formula	symmetry	theory	computed energy gap [eV]
GdScO3	R-3	DFT-r2SCAN	4.8